Computed values

When cation–anion codoped Pca2₁ ZrO$_{2}$ (La on 6.25% of cation sites, F on 3.12% of anion sites) (stress-free, one quasi-random Zr30La2O62F2 cell, single domain, axis 1 the long one and 3 along the polarization as counted from fluorite) is calculated with HSE06 (remark: not checked against measurements), the elastic constant C11 is 301 GPa, the elastic constant C22 is 379 GPa, the elastic constant C33 is 378 GPa, the elastic constant C23 is 131 GPa, the elastic constant C13 is 92 GPa and the elastic constant C12 is 121 GPa.
When wurtzite AlN with Lu on 8.33% of the cation sites ((0001) film at -3% biaxial strain, one quasi-random Al44Lu4N48 cell, single domain) is calculated with r2SCAN (remark: not checked against measurements), the elastic constant C11 is 414 GPa, the elastic constant C12 is 177 GPa, the elastic constant C13 is 123 GPa, the elastic constant C33 is 408 GPa and the elastic constant C44 is 97 GPa.
When wurtzite ZnO with uncompensated vacancies on 2.08% of the O sites (stress-free, Zn48O47 cell, single domain) is calculated with PBEsol (remark: not checked against measurements), the elastic constant C11 is 195 GPa, the elastic constant C12 is 116 GPa, the elastic constant C13 is 103 GPa, the elastic constant C33 is 209 GPa and the elastic constant C44 is 36 GPa.
We ran r2SCAN on polar orthorhombic ZrO$_{2}$ (space group Pca2_1) with 3.12% of the cations replaced by Ba and 6.25% by Nb (stress-free, one quasi-random Zr29Nb2BaO64 cell, single domain, axis 1 the long one and 3 along the polarization as counted from fluorite) (remark: not checked against measurements) and found that its elastic constant C11 is 303 GPa, its elastic constant C22 is 358 GPa, its elastic constant C33 is 344 GPa, its elastic constant C23 is 118 GPa, its elastic constant C13 is 85 GPa and its elastic constant C12 is 117 GPa.
We ran LDA on vacancy-compensated La-doped Pca2₁ HfO$_{2}$, La on 6.25% of cation sites and vacancies on 1.56% of O sites ((111) film at 0% biaxial strain, one quasi-random Hf30La2O63 cell, single domain, axis 1 the long one and 3 along the polarization as counted from fluorite) (remark: not checked against measurements) and found that its elastic constant C11 is 389 GPa, its elastic constant C22 is 380 GPa, its elastic constant C33 is 377 GPa, its elastic constant C23 is 134 GPa, its elastic constant C13 is 128 GPa and its elastic constant C12 is 157 GPa.
We ran LDA on Ge-substituted Pca2₁ Hf$_{0.5}$Zr$_{0.5}$O$_{2}$, 6.25% of cation sites (stress-free, one quasi-random Hf15Zr15Ge2O64 cell, single domain, axis 1 the long one and 3 along the polarization as counted from fluorite) (remark: not checked against measurements) and found that its elastic constant C11 is 358 GPa, its elastic constant C22 is 392 GPa, its elastic constant C33 is 391 GPa, its elastic constant C23 is 138 GPa, its elastic constant C13 is 117 GPa and its elastic constant C12 is 144 GPa.
When vacancy-compensated Ba-doped Pca2₁ HfO$_{2}$, Ba on 3.12% of cation sites and vacancies on 1.56% of O sites ((111) film at -2% biaxial strain, one quasi-random Hf31BaO63 cell, single domain, axis 1 the long one and 3 along the polarization as counted from fluorite) is calculated with r2SCAN (remark: not checked against measurements), the elastic constant C11 is 418 GPa, the elastic constant C22 is 391 GPa, the elastic constant C33 is 387 GPa, the elastic constant C23 is 130 GPa, the elastic constant C13 is 128 GPa and the elastic constant C12 is 162 GPa.
When zirconium-doped wurtzite Zn$_{0.67}$Mg$_{0.33}$O (4.17% of the cation sites) with 4.17% compensating cation vacancies (stress-free, one quasi-random Zn28Mg16Zr2O48 cell, single domain) is calculated with PBEsol (remark: not checked against measurements), the elastic constant C11 is 175 GPa, the elastic constant C12 is 105 GPa, the elastic constant C13 is 91 GPa, the elastic constant C33 is 125 GPa and the elastic constant C44 is 41 GPa.
When polar orthorhombic HfO$_{2}$ (space group Pca2_1) with 12.5% of the cations replaced by Y and 12.5% by Ta (stress-free, one quasi-random Hf24Y4Ta4O64 cell, single domain, axis 1 the long one and 3 along the polarization as counted from fluorite) is calculated with LDA (remark: not checked against measurements), the elastic constant C11 is 401 GPa, the elastic constant C22 is 401 GPa, the elastic constant C33 is 377 GPa, the elastic constant C23 is 137 GPa, the elastic constant C13 is 128 GPa and the elastic constant C12 is 165 GPa.
When wurtzite AlN with 16.7% Gd on the cation sublattice ((0001) film at -2% biaxial strain, one quasi-random Al40Gd8N48 cell, single domain) is calculated with PBEsol (remark: not checked against measurements), the elastic constant C11 is 313 GPa, the elastic constant C12 is 152 GPa, the elastic constant C13 is 120 GPa, the elastic constant C33 is 313 GPa and the elastic constant C44 is 74 GPa.
We ran r2SCAN+rVV10 on AlN (wurtzite), Li content 4.17% and Ta content 4.17% of cation sites (stress-free, one quasi-random Al44Li2Ta2N48 cell, single domain) (remark: not checked against measurements) and found that its elastic constant C11 is 373 GPa, its elastic constant C12 is 137 GPa, its elastic constant C13 is 110 GPa, its elastic constant C33 is 328 GPa and its elastic constant C44 is 113 GPa.
We ran PBEsol on polar orthorhombic (Pca21) Hf0.5Zr0.5O2 with La on 6.25% of the cation sites and compensating vacancies on 1.56% of the O sites (stress-free, one quasi-random Hf15Zr15La2O63 cell, single domain, axis 1 the long one and 3 along the polarization as counted from fluorite) (remark: not checked against measurements) and found that its elastic constant C11 is 344 GPa, its elastic constant C22 is 352 GPa, its elastic constant C33 is 352 GPa, its elastic constant C23 is 122 GPa, its elastic constant C13 is 111 GPa and its elastic constant C12 is 137 GPa.
When polar orthorhombic (Pca21) Hf0.5Zr0.5O2 with Ti on 6.25% of the cation sites ((001) film at -1% biaxial strain, one quasi-random Hf15Zr15Ti2O64 cell, single domain, axis 1 the long one and 3 along the polarization as counted from fluorite) is calculated with LDA (remark: not checked against measurements), the elastic constant C11 is 441 GPa, the elastic constant C22 is 409 GPa, the elastic constant C33 is 403 GPa, the elastic constant C23 is 145 GPa, the elastic constant C13 is 139 GPa and the elastic constant C12 is 188 GPa.
When vacancy-compensated Mg-doped Pca2₁ Hf$_{0.5}$Zr$_{0.5}$O$_{2}$, Mg on 3.12% of cation sites and vacancies on 1.56% of O sites ((111) film at 0% biaxial strain, one quasi-random Zr16Hf15MgO63 cell, single domain, axis 1 the long one and 3 along the polarization as counted from fluorite) is calculated with r2SCAN (remark: not checked against measurements), the elastic constant C11 is 348 GPa, the elastic constant C22 is 388 GPa, the elastic constant C33 is 390 GPa, the elastic constant C23 is 126 GPa, the elastic constant C13 is 102 GPa and the elastic constant C12 is 131 GPa.
When vacancy-compensated Gd-doped Pca2₁ ZrO$_{2}$, Gd on 6.25% of cation sites and vacancies on 1.56% of O sites ((001) film at -3% biaxial strain, one quasi-random Zr30Gd2O63 cell, single domain, axis 1 the long one and 3 along the polarization as counted from fluorite) is calculated with r2SCAN+rVV10 (remark: not checked against measurements), the elastic constant C11 is 406 GPa, the elastic constant C22 is 394 GPa, the elastic constant C33 is 436 GPa, the elastic constant C23 is 168 GPa, the elastic constant C13 is 137 GPa and the elastic constant C12 is 217 GPa.
We ran r2SCAN+rVV10 on polar orthorhombic (Pca21) Hf0.5Zr0.5O2 with Ca on 6.25% of the cation sites and compensating vacancies on 3.12% of the O sites ((111) film at -2% biaxial strain, one quasi-random Hf15Zr15Ca2O62 cell, single domain, axis 1 the long one and 3 along the polarization as counted from fluorite) (remark: not checked against measurements) and found that its elastic constant C11 is 397 GPa, its elastic constant C22 is 378 GPa, its elastic constant C33 is 377 GPa, its elastic constant C23 is 130 GPa, its elastic constant C13 is 139 GPa and its elastic constant C12 is 171 GPa.
When vacancy-compensated Ga-doped Pca2₁ Hf$_{0.5}$Zr$_{0.5}$O$_{2}$, Ga on 6.25% of cation sites and vacancies on 1.56% of O sites ((111) film at 0% biaxial strain, one quasi-random Hf15Zr15Ga2O63 cell, single domain, axis 1 the long one and 3 along the polarization as counted from fluorite) is calculated with LDA (remark: not checked against measurements), the elastic constant C11 is 364 GPa, the elastic constant C22 is 399 GPa, the elastic constant C33 is 398 GPa, the elastic constant C23 is 140 GPa, the elastic constant C13 is 122 GPa and the elastic constant C12 is 153 GPa.
We ran r2SCAN on La-doped polar orthorhombic (Pca2_1) ZrO$_{2}$ with La on 6.25% of cation sites, compensating vacancies on 1.56% and uncompensated vacancies on 3.12% of the O sites (stress-free, one quasi-random Zr30La2O61 cell, single domain, axis 1 the long one and 3 along the polarization as counted from fluorite) (remark: not checked against measurements; the gap is narrow, which makes responses unsure) and found that its elastic constant C11 is 319 GPa, its elastic constant C22 is 347 GPa, its elastic constant C33 is 337 GPa, its elastic constant C23 is 117 GPa, its elastic constant C13 is 100 GPa and its elastic constant C12 is 127 GPa.
We ran LDA on Ce-substituted Pca2₁ HfO$_{2}$, 6.25% of cation sites ((111) film at +3% biaxial strain, one quasi-random Hf30Ce2O64 cell, single domain, axis 1 the long one and 3 along the polarization as counted from fluorite) (remark: not checked against measurements) and found that its elastic constant C11 is 300 GPa, its elastic constant C22 is 379 GPa, its elastic constant C33 is 374 GPa, its elastic constant C23 is 117 GPa, its elastic constant C13 is 85 GPa and its elastic constant C12 is 109 GPa.
When AlN (wurtzite), Mg content 16.7% and Ti content 16.7% of cation sites ((0001) film at +3% biaxial strain, one quasi-random Al32Mg8Ti8N48 cell, single domain) is calculated with LDA (remark: not checked against measurements), the elastic constant C11 is 296 GPa, the elastic constant C12 is 127 GPa, the elastic constant C13 is 129 GPa, the elastic constant C33 is 119 GPa and the elastic constant C44 is 117 GPa.
We ran r2SCAN on Al$_{0.75}$Sc$_{0.25}$N (wurtzite), Mg content 8.33% and Ti content 8.33% of cation sites (stress-free, one quasi-random Al28Sc12Ti4Mg4N48 cell, single domain) (remark: not checked against measurements) and found that its elastic constant C11 is 303 GPa, its elastic constant C12 is 144 GPa, its elastic constant C13 is 129 GPa, its elastic constant C33 is 203 GPa and its elastic constant C44 is 100 GPa.
When Zn-substituted wurtzite AlN, 12.5% on cation sites, with 4.17% of N sites vacant to compensate (stress-free, one quasi-random Al42Zn6N46 cell, single domain) is calculated with HSE06 (remark: not checked against measurements), the elastic constant C11 is 346 GPa, the elastic constant C12 is 127 GPa, the elastic constant C13 is 102 GPa, the elastic constant C33 is 331 GPa and the elastic constant C44 is 102 GPa.
When GaN (wurtzite), Sr content 25% and Ge content 25% of cation sites (stress-free, one quasi-random Ga24Sr12Ge12N48 cell, single domain) is calculated with r2SCAN (remark: not checked against measurements; the gap is narrow, which makes responses unsure), the elastic constant C11 is 191 GPa, the elastic constant C12 is 98 GPa, the elastic constant C13 is 82 GPa, the elastic constant C33 is 225 GPa and the elastic constant C44 is 56 GPa.
When ferroelectric orthorhombic (Pca2_1) HfO$_{2}$ with 3.12% uncompensated oxygen vacancies (per O site) ((111) film at 0% biaxial strain, Hf32O62 cell, single domain, axis 1 the long one and 3 along the polarization as counted from fluorite) is calculated with r2SCAN (remark: not checked against measurements), the elastic constant C11 is 387 GPa, the elastic constant C22 is 403 GPa, the elastic constant C33 is 381 GPa, the elastic constant C23 is 127 GPa, the elastic constant C13 is 111 GPa and the elastic constant C12 is 148 GPa.
When cation–anion codoped Pca2₁ ZrO$_{2}$ (La on 6.25% of cation sites, H on 3.12% of anion sites) (stress-free, one quasi-random Zr30La2O62H2 cell, single domain, axis 1 the long one and 3 along the polarization as counted from fluorite) is calculated with LDA (remark: not checked against measurements), the elastic constant C11 is 370 GPa, the elastic constant C22 is 368 GPa, the elastic constant C33 is 352 GPa, the elastic constant C23 is 130 GPa, the elastic constant C13 is 122 GPa and the elastic constant C12 is 156 GPa.
When wurtzite GaN with Ca on 8.33% of the cation sites and Hf on 8.33% of the cation sites (stress-free, one quasi-random Ga40Ca4Hf4N48 cell, single domain) is calculated with HSE06 (remark: not checked against measurements), the elastic constant C11 is 303 GPa, the elastic constant C12 is 131 GPa, the elastic constant C13 is 107 GPa, the elastic constant C33 is 299 GPa and the elastic constant C44 is 83 GPa.
We ran r2SCAN on ferroelectric HfO$_{2}$ (space group Pca2_1) doped with lanthanum at 12.5% of the cation sites in clusters of neighboring atoms and compensated by vacancies at 3.12% of the oxygen sites (stress-free, Hf28La4O62 cell, single domain, axis 1 the long one and 3 along the polarization as counted from fluorite) (remark: not checked against measurements; the polar phase is strongly distorted) and found that its elastic constant C11 is 318 GPa, its elastic constant C22 is 373 GPa, its elastic constant C33 is 377 GPa, its elastic constant C23 is 137 GPa, its elastic constant C13 is 115 GPa and its elastic constant C12 is 131 GPa.
We ran PBEsol on polar orthorhombic ZrO$_{2}$ (space group Pca2_1) with 6.25% of the cations replaced by La and 6.25% by Ta ((001) film at 0% biaxial strain, one quasi-random Zr28La2Ta2O64 cell, single domain, axis 1 the long one and 3 along the polarization as counted from fluorite) (remark: not checked against measurements) and found that its elastic constant C11 is 336 GPa, its elastic constant C22 is 365 GPa, its elastic constant C33 is 348 GPa, its elastic constant C23 is 128 GPa, its elastic constant C13 is 109 GPa and its elastic constant C12 is 138 GPa.
When w-Ga$_{0.75}$Sc$_{0.25}$N with 12.5% O on the anion sublattice and 4.17% compensating vacancies on the cation sublattice (stress-free, one quasi-random Ga34Sc12N42O6 cell, single domain) is calculated with r2SCAN (remark: not checked against measurements), the elastic constant C11 is 271 GPa, the elastic constant C12 is 129 GPa, the elastic constant C13 is 103 GPa, the elastic constant C33 is 241 GPa and the elastic constant C44 is 76 GPa.
We ran PBEsol on GaN (wurtzite), Zn content 4.17% and Zr content 4.17% of cation sites (stress-free, one quasi-random Ga44Zn2Zr2N48 cell, single domain) (remark: not checked against measurements) and found that its elastic constant C11 is 325 GPa, its elastic constant C12 is 129 GPa, its elastic constant C13 is 99 GPa, its elastic constant C33 is 350 GPa and its elastic constant C44 is 85 GPa.
When wurtzite GaN with 33.3% Gd on the cation sublattice ((0001) film at +1% biaxial strain, one quasi-random Ga32Gd16N48 cell, single domain) is calculated with r2SCAN (remark: not checked against measurements), the elastic constant C11 is 218 GPa, the elastic constant C12 is 113 GPa, the elastic constant C13 is 108 GPa, the elastic constant C33 is 214 GPa and the elastic constant C44 is 62 GPa.
We ran r2SCAN on polar orthorhombic (Pca21) HfO$_{2}$ ((111) film at -3% biaxial strain, single domain, axis 1 the long one and 3 along the polarization as counted from fluorite) (remark: not checked against measurements) and found that its elastic constant C11 is 468 GPa, its elastic constant C22 is 443 GPa, its elastic constant C33 is 419 GPa, its elastic constant C23 is 150 GPa, its elastic constant C13 is 150 GPa and its elastic constant C12 is 196 GPa.